crystal, space group, system, functional, result
CaSb4Te7, P-3m1, -, r2SCAN+rVV10, vibrational Helmholtz free energy at 50 K 16 meV atom⁻¹; vibrational Helmholtz free energy at 100 K 8 meV atom⁻¹; vibrational Helmholtz free energy at 200 K -22 meV atom⁻¹; vibrational Helmholtz free energy at 298 K -65 meV atom⁻¹; vibrational Helmholtz free energy at 600 K -241 meV atom⁻¹; vibrational Helmholtz free energy at 1000 K -534 meV atom⁻¹
Ge2S3, Pnma, T = 600 K, r2SCAN+rVV10, lattice thermal conductivity along the b axis 3.7 W/m·K